DFT results

compound	symmetry	system	functional	remark	result
aluminium antimonide (AlSb)	F-43m	Sb PKA, E_PKA = 13.1 eV, single run, coordination 4 Al, 144-atom box, 0 K, recoil angle ≈3° to [111] and 68° to a PKA-to-neighbor bond vector, impact parameter b = 2.3 Å for Al 4.6 Å ahead	PBEsol on r2SCAN geometries	not checked against measurements	stored energy E_stored of the displacement damage after structural relaxation 5.51 eV
gallium monophosphide (GaP)	F-43m	Ga PKA, 4-fold coordinated by P, 144 atoms in the cell, 0 K, knock-on direction ≈3° from [111] and 3° from an outward bond vector, P atom 2.4 Å ahead and 0.1 Å off that line	r2SCAN molecular dynamics	not checked against measurements	stored energy of the relaxed damage for a recoil energy of 14.3 eV 7.16 eV
silicon(IV) oxide (SiO2)	-	O PKA, α-quartz structure, PKA coordinated by 2 Si, 180-atom supercell, T = 0 K, recoil directed toward a bonded neighbor ~3° off that bond axis, 3° from the direction to a bonded atom and 71° from the c axis, impact parameter 0.1 Å to the Si atom 1.6 Å ahead, single trajectory at a PKA energy of 51.4 eV	RPBE on r2SCAN geometries	not checked against measurements	stored energy E_stored of the displacement damage after structural relaxation 18.74 eV
GaN	P63mc	recoiling Ga atom, wurtzite structure, bonded to 4 N, 192-atom cell at 0 K, kicked about 3° off [10-10], 59° from pointing at a bonded neighbour, on a line that passes 0.6 Å from the N atom 3.7 Å ahead	r2SCAN molecular dynamics	not checked against measurements	stored energy of the relaxed damage for a recoil energy of 51.4 eV 16.42 eV
boron nitride (BN)	F-43m	N PKA, 32.6 eV transferred to an atom coordinated to 4 B, single event, 184 atoms per cell, 0 K, initial momentum along [0.75 0.4 1], 54° off the direction to a bonded atom, N lying 2.4 Å downrange at a lateral offset of 0.9 Å	HSE06 on r2SCAN geometries	not checked against measurements	stored energy E_stored of the displacement damage after structural relaxation 14.52 eV
tungsten(IV) selenide (WSe2)	-	Se PKA, 2H, PKA with 3 W neighbours, 150 atoms, T = 0 K, r2SCAN+rVV10 lattice, direction [-0.18 -0.82 1 0.12], 50° from the closest bond vector, passing 0.8 Å from the W atom 4.1 Å ahead, one run with E_PKA = 51.4 eV	HSE06 on r2SCAN geometries	not checked against measurements	stored energy E_stored of the displacement damage after structural relaxation 6.91 eV
disilicon dinitride oxide (Si2N2O)	-	O PKA, Si2N2O-type structure (a > b > c), 2 Si neighbours, 200 atoms, 0 K, knock-on launched ≈3° from [001], 79° off the nearest bonded-neighbour direction, 0.2 Å impact parameter with the O atom 4.8 Å ahead, single 17.2 eV recoil	HSE06 on r2SCAN geometries	not checked against measurements	stored energy E_stored of the displacement damage after structural relaxation 8.60 eV
indium gallium zinc oxide (InGaZnO4)	-	O PKA, Ga/Zn-ordered layered cell with b shortest and c longest, coordinated by 2 Ga and 2 Zn, 182-atom cell, 0 K, kick direction [0.08 1 0.03], 40° off the closest bond direction, missing the O atom 3.2 Å downrange by 0.6 Å, one MD trajectory at 17.2 eV recoil energy	HSE06 on r2SCAN geometries	not checked against measurements	stored energy E_stored of the displacement damage after structural relaxation 5.89 eV
MoS2	-	recoiling S atom, 2H polytype, bonded to 3 Mo, 150-atom cell at 0 K, at r2SCAN+rVV10's lattice, kicked along [-0.11 -0.89 1 -0.55], 104° from pointing at a bonded neighbour, on a line that passes 1.1 Å from the S atom 4.7 Å ahead, one trajectory after a recoil of 14.3 eV	PBEsol on r2SCAN geometries	not checked against measurements	stored energy E_stored of the displacement damage after structural relaxation 6.13 eV
diantimony tritelluride (Sb2Te3)	-	Te PKA, tetradymite, 6 × Sb coordination, 140-atom box at 0 K, r2SCAN+rVV10 equilibrium lattice, recoil about 3° off [11-20] and 45° off a bond, impact parameter 0.2 Å to the Te atom 4.3 Å downstream	r2SCAN molecular dynamics	not checked against measurements; may depend on the cell's size, as an interstitial ended nearer an image of its vacancy	stored energy of the relaxed damage for a recoil energy of 22.6 eV 3.93 eV